Simulation summary

With harmonic transition-state theory on RPBE//rev-vdW-DF2, we obtain for the reaction Ru(cymene)(chd)* → Ru(cymene)* + chd* on Ru(0001) precovered with 5.0 H per nm² (1.59 nm² cell, chd: 1,3-cyclohexadiene, cymene: p-cymene) (remark: the search may have missed a lower arrangement of the layer; the path may rise further; any barrier to entering the layer is left out; only an estimate, as no saddle converged; may be too fast, as any rise to the separated fragments isn't counted) a log10 γ (reaction probability per gas-phase collision with the surface, no blocking by the layer, 300 °C) of -24.1. With harmonic transition-state theory on optB88-vdW//rev-vdW-DF2, we obtain for O2(ads) → 2 O(ads) on acac-covered Ir(111) (1.9 ligands nm⁻²) (1.61 nm² cell, acac: acetylacetonate) (remark: the same calculation in rev-vdW-DF2 missed its lab check on clean surfaces' barriers; the barrier may be too high, as the path starts above the reactants' lowest state; any barrier to entering the layer is left out) a log10 γ (reaction probability per gas-phase collision with the surface, no blocking by the layer, 300 °C) of 0.0. Calculations on the reaction Mo(CH2CHCH2)Cp(CO)2* → Mo(cyclo[CCHCHCHCH])(CH2CHCH2)(CO)2* + H* on Mo(110) precovered with 1.1 (Cp) per nm² (1.75 nm² cell) with harmonic transition-state theory on RPBE//rev-vdW-DF2 (remark: may be too fast, as any rise to the separated fragments isn't counted) yield a log10 γ (reaction probability per gas-phase collision with the surface, no blocking by the layer, 300 °C) of 0.0. Calculations on the reaction AlH2(EtCp)* → AlH2* + (EtCp)* on Al/Ir-terminated IrAl(110) with harmonic transition-state theory on optB88-vdW//rev-vdW-DF2 (remark: the same calculation in rev-vdW-DF2 missed its lab check on barriers; the path may rise further; only an estimate, as no saddle converged) yield a common logarithm of the reaction probability per molecule striking the surface from the gas at 300 °C of 0.0. Calculations on the reaction Co(Me-amd)2* → Co(CH3NC(CH3)NCH2)(Me-amd)* + H* on Co/Si-terminated CoSi(100) precovered with 6.4 Cl per nm² (1.56 nm² cell, Me-amd: N,N'-dimethylacetamidinate) with harmonic transition-state theory on RPBE//rev-vdW-DF2 (remark: may be too fast, as any rise to the separated fragments isn't counted) yield a log10 γ (reaction probability per gas-phase collision with the surface, no blocking by the layer, 300 °C) of -35.1. Calculations on the reaction Al(CH3)3* → Al(CH3)2* + CH3* on Al/Ni-terminated NiAl(110) precovered with 5.3 CH3 per nm² (0.94 nm² cell) with harmonic transition-state theory on RPBE//rev-vdW-DF2 (remark: the saddle has no imaginary mode on a rigid slab; may be too fast, as any rise to the separated fragments isn't counted) yield a log10 γ (reaction probability per gas-phase collision with the surface, no blocking by the layer, 300 °C) of -11.8. Calculations on SiI3CH3* dissociation into CH3* + SiI3* on the silicon-terminated (210) surface of TiSi (b < c < a setting) with harmonic transition-state theory on optB88-vdW//rev-vdW-DF2 (remark: the same calculation in rev-vdW-DF2 missed its lab check on barriers; only an estimate, as no saddle converged; further bonds break past the saddle) yield a common logarithm of the reaction probability per molecule striking the surface from the gas at 300 °C of 0.0. With harmonic transition-state theory on r2SCAN+rVV10//rev-vdW-DF2, we obtain for O2(ads) → 2 O(ads) on Rh(111) with 4.0 preadsorbed Cl atoms per nm² (in-plane cell area 1.01 nm²) (remark: the same calculation in rev-vdW-DF2 missed its lab check on clean surfaces' barriers; any barrier to entering the layer is left out; the slab's lower magnetic state isn't used) a log10 γ (reaction probability per gas-phase collision with the surface, no blocking by the layer, 300 °C) of 0.0. Calculations on the reaction Al(CH3CH(CH2)CH3)3* → Al(CH3CH(CH2)CH3)2* + CH3CH(CH2)CH3* on Al-terminated θ-CuAl2(001) precovered with 1.6 CH3CH(CH2)CH3 per nm² (in-plane cell area 1.83 nm²) with harmonic transition-state theory on r2SCAN+rVV10//rev-vdW-DF2 (remark: the same calculation in rev-vdW-DF2 missed its lab check on clean surfaces' barriers; counts from the reactant's rearranged layer; the top may be too high, as its layer is in a higher form than the reactant's; no saddle, as the path falls straight to the products; may be too fast, as any rise to the separated fragments isn't counted) yield a log10 γ (reaction probability per gas-phase collision with the surface, no blocking by the layer, 300 °C) of 0.0. Calculations on the surface dissociation step SiH2Cl2* + * → SiHCl2* + H* on Si/Ti-terminated Ti5Si3(0001) with harmonic transition-state theory on rev-vdW-DF2 (remark: this method missed its lab check on barriers; the saddle has no imaginary mode on a rigid slab; the program warned about an electronic state; it probably has a faster way to split) yield a common logarithm of the reaction probability per molecule striking the surface from the gas at 300 °C of 0.0. With harmonic transition-state theory on rev-vdW-DF2, we obtain for the MoSi2(112) surface reaction CO2* → CO* + O* (tetragonal structure, Si-terminated slab, 7.3 at./nm² of preadsorbed O) (in-plane cell area 1.24 nm²) (remark: this method missed its lab check on clean surfaces' barriers; the layer has a lower arrangement that the search missed; the surface itself rearranges; counts from the reactant's rearranged layer; the top may be too high, as its layer is in a higher form than the reactant's; may include a further rebuilding of the surface; any barrier to entering the layer is left out; only an estimate, as no saddle converged) a log10 γ (reaction probability per gas-phase collision with the surface, no blocking by the layer, 300 °C) of 0.0. With harmonic transition-state theory on r2SCAN+rVV10//rev-vdW-DF2, we obtain for the reaction SiH3Cl* → SiH2Cl* + H* on Si-terminated CoSi2(111) precovered with 5.4 SiCl per nm² (in-plane cell area 1.12 nm²) (remark: the same calculation in rev-vdW-DF2 missed its lab check on clean surfaces' barriers; any barrier to entering the layer is left out; DFT didn't follow the whole path) a log10 γ (reaction probability per gas-phase collision with the surface, no blocking by the layer, 300 °C) of -5.2. With harmonic transition-state theory on optB88-vdW//rev-vdW-DF2, we obtain for the dissociation of Si3H8* into SiH3SiH2SiH2* and H* on the Si-terminated C54 TiSi2(111) surface precovered with 10.3 Cl atoms/nm² (in-plane cell area 1.36 nm²) (remark: the same calculation in rev-vdW-DF2 missed its lab check on clean surfaces' barriers; the layer has a lower arrangement that the search missed; the surface itself rearranges; counts from the reactant's rearranged layer; the top may be too high, as its layer is in a higher form than the reactant's; may include a further rebuilding of the surface) a log10 γ (reaction probability per gas-phase collision with the surface, no blocking by the layer, 300 °C) of -18.8. Calculations on the surface dissociation step AlClI2* + * → AlI2* + Cl* on Al/Co-terminated CoAl(110) with harmonic transition-state theory on rev-vdW-DF2 (remark: this method missed its lab check on barriers) yield a common logarithm of the reaction probability per molecule striking the surface from the gas at 300 °C of 0.0. With harmonic transition-state theory on rev-vdW-DF2, we obtain for the reaction O2* → 2 O* on Al-terminated RuAl(100) precovered with 16.7 O per nm² (1.07 nm² cell) (remark: this method missed its lab check on clean surfaces' barriers; the layer has a lower arrangement that the search missed; the barrier may be too high, as the path starts above the reactants' lowest state; the surface itself rearranges; counts from the reactant's rearranged layer; the top may be too high, as its layer is in a higher form than the reactant's; any barrier to entering the layer is left out; no saddle was found on the path) a log10 γ (reaction probability per gas-phase collision with the surface, no blocking by the layer, 300 °C) of 0.0.